Calculated properties

PBE0-D3(BJ)//ωB97X-D3(BJ) predicts that the gas-phase dissociative ionization e⁻ + RuCpEt → RuEt⁺ (rearranged) + Cp + 2 e⁻ (remark: not checked against measurements) has a thermochemical threshold energy at 0 K of 10.77 eV.

CCSD(T)//ωB97X-D3(BJ) gives the gas-phase dissociative ionization e⁻ + StBu → (CH3)2CS⁺ + CH3 + 2 e⁻ (parent molecule: tert-butanethiyl radical) (remark: not checked against measurements) a thermochemical threshold energy at 0 K of 9.93 eV.

CCSD(T)//ωB97X-D3(BJ) gives the gas-phase dissociative ionization e⁻ + NHBr → NBr + H⁺ + 2 e⁻ (remark: not checked against measurements) a thermochemical threshold energy at 0 K of 17.00 eV.

r2SCAN-D4//ωB97X-D3(BJ) gives O-atom loss on electron ionization of gaseous SO(OH)2 (products: S(OH)2⁺ + O + 2 e⁻) (parent molecule: sulfurous acid) (remark: not checked against measurements) a thermochemical threshold energy at 0 K of 13.72 eV.

r2SCAN-D4//ωB97X-D3(BJ) gives the gas-phase dissociative ionization e⁻ + SiClBr → SiCl + Br⁺ + 2 e⁻ (remark: not checked against measurements) a thermochemical threshold energy at 0 K of 15.59 eV.

ωB97M-V//ωB97X-D3(BJ) predicts that the gas-phase dissociative ionization e⁻ + SiMe3(OCH2CF3) → SiMe2(OCH2CF3) + CH3⁺ + 2 e⁻ (remark: not checked against measurements) has a thermochemical threshold energy at 0 K of 13.82 eV.

B2GP-PLYP-D3(BJ)//ωB97X-D3(BJ) predicts that Cl⁻ production by DEA to gas-phase CoCl2(OH2) with CoCl(OH2) as the neutral fragment (remark: not checked against measurements; spin-contaminated) has a thermochemical threshold energy at 0 K of 0.21 eV.

PBE0-D3(BJ)//ωB97X-D3(BJ) gives Br⁻ production by DEA to gas-phase SnCl2Br with SnCl2 as the neutral fragment (remark: not checked against measurements) a thermochemical threshold energy at 0 K of -1.82 eV.